Simulation summary

compound  symmetry  case  functional  remark  log₁₀[D(100 °C)/(m² s⁻¹)]  log₁₀[D(400 °C)/(m² s⁻¹)]  log₁₀[D(800 °C)/(m² s⁻¹)]  activation energy for diffusion from the Arrhenius slope at 400 °C [eV]  common logarithm of the diffusion frequency factor D₀ in m²/s at 400 °C
orthorhombic MoN  No. 62  interstitial Cl diffusion, at rest Cl takes a site of N and pushes that atom out, in the fastest direction, along [010]  PBEsol + harmonic transition-state theory on rescaled r²SCAN geometries and vibrations  not checked against measurements; the small cell strains the interstitial, raising its energy; the small cell strains the saddle, raising its energy; an unconverged hop may be higher; a lower path may have been missed; most of the impurity would be trapped at vacancies, so a measured diffusivity would be lower  -76.9  -45.7  -31.2  5.19  -6.8
hexagonal NbN  No. 187  interstitial F diffusion, in the slowest direction, within the (001) plane  r²SCAN + harmonic transition-state theory  not checked against measurements  -65.0  -38.6  -26.3  4.40  -5.7
Mo3Si  Pm-3n  He migration by the interstitial mechanism  PBEsol + harmonic transition-state theory on rescaled r²SCAN geometries and vibrations  not checked against measurements; most of the impurity would be trapped at vacancies, so a measured diffusivity would be lower  -10.1  -8.5  -7.9  0.26  -6.6
orthorhombic Ni2Si  No. 62  interstitial S diffusion, in the slowest direction, along [001]  PBEsol + harmonic transition-state theory on rescaled r²SCAN geometries and vibrations  not checked against measurements; the small cell strains the interstitial, raising its energy; the small cell strains the saddle, raising its energy; an unconverged hop may be higher; most of the impurity would be trapped at vacancies, so a measured diffusivity would be lower  -14.0  -11.0  -9.6  0.50  -7.3
orthorhombic Mo2C  No. 60  interstitial Cl diffusion, in the slowest direction, along [010]  r²SCAN+rVV10 + harmonic transition-state theory on rescaled r²SCAN geometries and vibrations  not checked against measurements; the lowest interstitial has a host atom off its site, which may take a high barrier to reach; in the undisturbed crystal it would dissolve less, bind to vacancies more strongly and perhaps move faster; the small cell strains the saddle, raising its energy; one saddle of the network is mostly a move of host atoms, with an assumed prefactor; most of the impurity would be trapped at vacancies, so a measured diffusivity would be lower; reaching this path from the most stable site may cost more  -39.3  -24.7  -18.0  2.42  -6.6
CoSi  P213  H migration by the interstitial mechanism, no tunneling  r²SCAN + harmonic transition-state theory  not checked against measurements; one hop wasn't confirmed by a DFT saddle, so a barrier may be higher  -19.1  -13.2  -10.4  0.99  -5.8
Ta  P42/mnm  C migration by the interstitial mechanism, in the fastest direction, nearly isotropic  r²SCAN + harmonic transition-state theory  this method missed its lab check on diffusivities  -19.9  -13.6  -10.7  1.04  -5.8
tetragonal Ru2Al3  No. 139  interstitial P diffusion, in the fastest direction, within the (001) plane  r²SCAN+rVV10 + harmonic transition-state theory on rescaled r²SCAN geometries and vibrations  not checked against measurements; most of the impurity would be trapped at vacancies, so a measured diffusivity would be lower  -23.0  -15.6  -12.1  1.23  -6.3
ZrSi2  Cmcm  He migration by the interstitial mechanism, in the fastest direction, along [001]  r²SCAN + harmonic transition-state theory  not checked against measurements; most of the impurity would be trapped at vacancies, so a measured diffusivity would be lower; reaching this path from the most stable site may cost more  -21.9  -14.9  -11.4  1.20  -5.9
trigonal Ta2N  No. 162  interstitial P diffusion, at rest P takes a site of N and pushes that atom out, in the fastest direction, within the (001) plane  RPBE + harmonic transition-state theory on rescaled r²SCAN geometries and vibrations  not checked against measurements; the lowest interstitial has a host atom off its site, which may take a high barrier to reach; in the undisturbed crystal it would dissolve less, bind to vacancies more strongly and perhaps move faster; one saddle of the network is mostly a move of host atoms, with an assumed prefactor; reaching this path from the most stable site may cost more  -40.3  -25.4  -18.4  2.49  -6.7